Computed values

revPBE+D3(BJ) predicts that GaAl3N4 (P3m1) (-1.5% biaxial strain in the (0001) plane) has a hole conductivity effective mass (directional harmonic mean) of 0.695 m0.